Calculated properties

| crystal | case | method | remark | E<sub>b</sub> relative to 2 isolated H atoms (E<sub>b</sub> > 0 if bound), E<sub>F</sub> at the valence band maximum of GaN [eV] |
|---|---|---|---|---|
| V_O–2H complex near the Al<sub>2</sub>O<sub>3</sub>/GaN(0001) interface | 0.8 Å into amorphous Al<sub>2</sub>O<sub>3</sub> from interface 1 (Ga face, (0001), of GaN) | DFT-HSE06 | one site in one model; a lower structure may be missing; the passivant doesn't stay bonded at the defect; a nearby site is lower; a lower state of another sort isn't counted; not checked against measurements | 6.63 |